1. one additional O atom incorporated in an amorphous TiB<sub>2</sub> matrix, in one cell, at the highest saddle of the easiest endless path, with nearby atoms B 1.75, Ti 2.00, Ti 2.02, Ti 2.02 Å away, without zero-point energy: PBEsol on rescaled r2SCAN geometries (remark: not checked against measurements; for H in metallic glasses such barriers are mostly above the measured ones; a learned potential made the glass) per-atom permeation barrier with respect to gaseous triplet O<sub>2</sub> -0.82 eV, activation energy of the diffusion coefficient 2.95 eV
2. one additional He atom incorporated in an amorphous MoN matrix, mean over cells, without zero-point energy: DFT-r2SCAN (remark: not checked against measurements; an unconverged hop may be higher; the chain of hops may not join up in DFT; a lower path may have been missed; for H in metallic glasses such barriers are mostly above the measured ones; a learned potential made the glass) activation energy for permeation per atom, referenced to gaseous He 3.94 eV, activation energy of the diffusion coefficient 2.98 eV
3. one additional H atom incorporated in an amorphous Ru<sub>70</sub>Ta<sub>30</sub> matrix, in one cell, at the highest saddle of the easiest endless path, with nearby atoms Ru 1.74, Ta 2.07, Ta 2.15, Ta 2.49 Å away, without zero-point energy: PBEsol on rescaled r2SCAN geometries (remark: the same calculation in r2SCAN missed its lab check on diffusion barriers; for H in metallic glasses such barriers are mostly above the measured ones; a learned potential made the glass) per-atom permeation barrier relative to gaseous H<sub>2</sub> 0.09 eV, activation energy of the diffusion coefficient 0.50 eV
4. an extra F atom in amorphous W2C, in one cell, at the highest saddle of the easiest endless path, with nearby atoms W 2.13, W 2.18, W 2.24, C 2.26, C 2.40, W 2.48, W 2.65, W 2.72 Å away, without zero-point energy: DFT-r2SCAN (remark: not checked against measurements; for H in metallic glasses such barriers are mostly above the measured ones; a learned potential made the glass) per-atom permeation barrier relative to gaseous F<sub>2</sub> 0.57 eV